Simulation summary

crystal  symmetry  system  method  remark  result
anatase (TiO₂)  -  titanium-site vacancy (V_Ti), M_tot = 2 μ_B at q = 0, M_tot = 1 μ_B at q = -1, metastable state at q = 0  HSE06 + one-dimensional multiphonon theory  one charge is never the lowest (negative U); one vibration describes it poorly; the host also self-traps holes; from an extrapolated curve; such values missed their lab check badly, and real capture can be far faster  hole capture cross-section σp at 300 K via direct multiphonon emission, defect charge q = -1 before capture 1.8e-14 cm²; hole capture cross-section σp at 150 K via direct multiphonon emission, defect charge q = -1 before capture 3.7e-14 cm²; hole capture cross-section σp at 450 K via direct multiphonon emission, defect charge q = -1 before capture 1.1e-14 cm²; direct multiphonon hole capture coefficient at 300 K for the defect in charge state -1 1.7e-07 cm³/s; local Arrhenius activation energy of the cross-section for capturing a hole at charge -1, near 300 K -0.03 eV
wurtzite GaN  -  lithium-scandium pair (Li_Ga–Sc_Ga), net spin moment: 3 μB for charge +1, 2 μB for charge 0  DD-r2SCAN + one-dimensional multiphonon theory with HSE06 coupling  the same atoms are lower as another defect; the spin is unsure; the carrier changes its orbital on the way; from an extrapolated curve; such values missed their lab check badly, and real capture can be far faster  hole capture cross-section σp at 300 K via direct multiphonon emission, defect charge q = 0 before capture 2.5e-15 cm²
diamond cubic Si  -  germanium-copper pair (Ge_Si–Cuᵢ), net spin moment: 0 μB for charge +1, 1 μB for charge 0  r2SCAN + one-dimensional multiphonon theory with HSE06 coupling  depends on the cell's size; other routes probably dominate; such values missed their lab check badly, and real capture can be far faster  σn (direct multiphonon, 300 K, q = +1) 3.2e-15 cm²
zinc blende GaAs  F4̄3m  beryllium-vacancy pair (Be_Ga–V_As), net spin moment: 1 μB for charge -1, 0 μB for charge -2  HSE06 + one-dimensional multiphonon theory  one charge is never the lowest (negative U); the pair isn't bound at some charges; one vibration describes it poorly; such values missed their lab check badly, and real capture can be far faster  σn (direct multiphonon, 300 K, q = -1) 1.9e-16 cm²; σn (direct multiphonon, 150 K, q = -1) 3.3e-17 cm²; σn (direct multiphonon, 450 K, q = -1) 3.1e-16 cm²; Cn (300 K, direct multiphonon capture, defect charge q = -1 before capture) 9.2e-09 cm³/s; Ea of the electron capture cross section around 300 K, defect initially in charge state -1 0.04 eV
α-Al2O3  R-3c  Pt on Al's site, net spin 0 μB at charge +1 and 1 μB at charge 0  DD-r2SCAN + one-dimensional multiphonon theory with HSE06 coupling  from an extrapolated curve; other routes probably dominate; such values missed their lab check badly, and real capture can be far faster  σn (direct multiphonon, 300 K, q = +1) 1.1e-24 cm²
baddeleyite-type HfO₂  -  titanium-lithium pair (Ti_Hf–Liᵢ), net spin moment: 0 μB for charge +1, 1 μB for charge 0  DD-r2SCAN + one-dimensional multiphonon theory with HSE06 coupling  from an extrapolated curve; other routes probably dominate; depends on where the coupling is taken; such values missed their lab check badly, and real capture can be far faster  σn (direct multiphonon, 300 K, q = +1) 9.1e-20 cm²
zinc blende ZnSe  F4̄3m  zinc-site vacancy (V_Zn), net spin moment: 1 μB for charge +1, 0 μB for charge 0  DD-r2SCAN + one-dimensional multiphonon theory with HSE06 coupling  the same atoms are lower as another defect; from an extrapolated curve; near or past the s-wave limit, so it only shows fast capture; such values missed their lab check badly, and real capture can be far faster  hole capture cross-section σp at 300 K via direct multiphonon emission, defect charge q = 0 before capture 1.4e-13 cm²
monoclinic ZrO2  P21/c  As on O's site, on the O site with 3 Zr neighbours at a mean 2.09 Å, net spin 1 μB at charge 0 and 0 μB at charge -1  HSE06 + one-dimensional multiphonon theory  it has rearranged away from the named sites; one charge is never the lowest (negative U); such values missed their lab check badly, and real capture can be far faster  σn (direct multiphonon, 300 K, q = 0) 1.1e-17 cm²; σn (direct multiphonon, 150 K, q = 0) 4.5e-18 cm²; σn (direct multiphonon, 450 K, q = 0) 3e-17 cm²; Cn (300 K, direct multiphonon capture, defect charge q = 0 before capture) 7.5e-11 cm³/s; Ea of the electron capture cross section around 300 K, defect initially in charge state 0 0.05 eV